Simulation summary

Sb6S4Se2Te3, neutral antisite S on the Se sublattice (S(Se)) (3-fold site) in a sheet, 30-atom cell, from the pure elements
functional: r²SCAN
remark: doubtful: it includes the strain energy of another functional's geometry
energy of formation: 0.0 eV

Mn2CoO6 in P-31m, no. 162, two-dimensional crystal, 1 layer
functional: r²SCAN
highest spin magnetic moment among all atomic sites: 2.894 μ_B

Mg2YAu in Cmcm
functional: BEEF-vdW
remark: doubtful: it includes the strain energy of another functional's geometry
formation energy per atom: -0.5 eV atom⁻¹

MgCdIn4O8 in C2/m, no. 12, Ge at the In position (Ge(In)) (6-fold site), 1 in 8
functional: GGA-PBEsol
ΔE_sub: 0.2 eV

EuGa in C2/m, (001) surface, 5.2 Å film
functional: HSE
E_vac − EF: 2.6 eV

In2CoNiSb2, slab cut parallel to the (11-20) plane, about 9 Å thick ({110} on the underlying cubic axes), with Ag for the outermost Co
functional: GGA-PBEsol
remark: doubtful
E_vac − EF: 4.3 eV

Ca2YAu2AgIn3 in Cm, no. 8, Cd at the Ca position (Cd(Ca)), 1 in 6
functional: r2SCAN+SOC
density of states within about 0.4 eV of the Fermi energy: 0.436 states/eV per atom

CsClF2 in R-3m
functional: HSE
calculated largest eigenvalue gap in the neighborhood of the Fermi level: 5.504 eV
calculated electronic gap between occupied and empty levels: 5.504 eV